Compound & Symmetry & System & Functional & Remark & Result \\
\hline
Bi2Ru2O7 & Fd-3m & - & r2SCAN & has imaginary modes & most negative vibrational frequency of the lattice -57 1/cm \\
CaSc$_2$SiN$_4$ & Cmcm, #63 & - & r2SCAN & has imaginary modes & most negative vibrational frequency of the lattice -20 1/cm; upper limit of the phonon spectrum 1001 1/cm; highest long-wavelength LO phonon frequency ω$_{LO}$ 1001 1/cm \\
Pr3Cu4Sn4 & Immm & - & r2SCAN & - & ρ(300 K) 26.0 μΩ-cm \\
δ-Ni$_2$Al$_3$ & - & T/K = 300 & r2SCAN & - & median mean free path Λ of thermal energy carriers 53 nm; median group velocity of heat-carrying phonons 4.1 km/s; κ-weighted median phonon relaxation time 11 ps \\
hafnium disulfide (HfS$_2$) & P2$_1$/m, #11 & - & r2SCAN + spin-orbit coupling & - & thermoelectric power of the undoped crystal along its lowest-resistivity direction at 900 K -537 uV/K; Seebeck coeff. (intrinsic, 2nd most conductive direction, 900 K) 305 uV/K; undoped Seebeck coefficient along the third-best conducting direction at 900 K 49 uV/K \\
indium oxybromide (InOBr) & Pmmn, #59 & free carriers (electrons) & r2SCAN + spin-orbit coupling & - & S at carrier concentration 1e+18 cm⁻³ and T = 600 K -425 uV/K; S at carrier concentration 1e+19 cm⁻³ and T = 600 K -233 uV/K; S at carrier concentration 1e+20 cm⁻³ and T = 600 K -82 uV/K \\
TiSnO4 & I41md & - & r2SCAN & signs depend on the cell's orientation & second harmonic generation (SHG) coefficient d$_{33}$ 3.53 pm/V; second harmonic generation (SHG) coefficient d$_{31}$ -0.54 pm/V \\
ordered CdSnSb$_{1.5}$As$_{0.5}$ & C2, #5 & T/K = 600 & r2SCAN+rVV10 & - & phonon frequency below which 50% of the heat is carried for a grain size of 100 nm 33 1/cm; phonon frequency below which 90% of the heat is carried for a grain size of 100 nm 92 1/cm \\
BaAgSeF & P4/nmm, #129 & - & r2SCAN & - & wavenumber of the most intense infrared band 201 1/cm; maximum IR mode intensity 291 km/mol; IR intensity summed over all modes 918 km/mol; highest polar longitudinal optical phonon frequency 338 1/cm \\
Sr$_3$Cr(BO$_3$)$_3$ & R-3, #148 & - & r2SCAN+U & - & c$_v$ at 298 K 0.541 kJ/(kg K) \\
LaZrSbO6 & P312 & - & r2SCAN & - & rms atomic displacement of lanthanum per Cartesian direction at 298 K 0.082 angstrom; rms atomic displacement of zirconium per Cartesian direction at 298 K 0.073 angstrom; rms atomic displacement of antimony per Cartesian direction at 298 K 0.065 angstrom; rms atomic displacement of oxygen per Cartesian direction at 298 K 0.089 angstrom \\
Cs3OCl & Pnma & - & r2SCAN and r2SCAN+rVV10 & - & highest polar longitudinal optical phonon frequency 325 1/cm \\